First-principles data

LiGaSi5As6 (space group P31m) was studied in DFT-r2SCAN, where its net magnetization equals 0.0 μ_B/atom.
Al2 Mg1 Sb2 Te2 Zn1 (space group #31) was studied in DFT-r2SCAN, where its net magnetization equals 0.0 μ_B/atom.
Within DFT-r2SCAN, Al1 Os2 Ti1 (space group #123) is found to have a net magnetization of 0.0 μ_B/atom.
Al4 C4 Ti1 (space group #164) (spin-orbit: if heavy) was studied in linear response in r²SCAN, where its λep equals 0.26.
Within DFT-r2SCAN, ScTi2VN2 (space group Amm2) is found to have a density of 4.86 g/cc, an energy above the convex hull of competing phases of 165 meV/atom, a cohesive energy Ec of 5.90 eV/atom and an electronic density of states at the Fermi level N(EF) of 0.34 per eV per atom.
Within DFT-r2SCAN, a (01-15) slab of La2 Li1 Mg16 (space group #160) is found to have an E_surf of 0.9 J m-2.
As2 Ta1 (space group #12) was studied in r²SCAN+rVV10, where its elastic shear modulus equals 108 GPa and its modulus of elasticity in tension equals 261 GPa.
tetragonal scheelite LuNbO4 was studied in MPB, on r²SCAN with the gap of HSE06, where its shortest anomalous-dispersion wavelength λ_min of a waveguide equals 547 nm.
The (001) surface of LiCaSbSiO6 (space group P42/n) was studied in DFT-r2SCAN, where its E_surf equals 1.6 J m-2.
Within DFT-r2SCAN, Ni5Al6O14 (space group P-1) is found to have an incompressibility of 211 GPa.
The (010) surface of ScHfZrN3 (space group Imm2) was studied in DFT-r2SCAN, where its E_surf equals 1.6 J m-2.
Ag2 As6 Si3 Sn2 (space group #121) was studied in DFT-r2SCAN, where its density equals 5.44 g/cc, its energy above the convex hull of competing phases equals 12 meV/atom, its cohesive energy Ec equals 3.42 eV/atom and its electronic density of states at the Fermi level N(EF) equals 0.01 per eV per atom.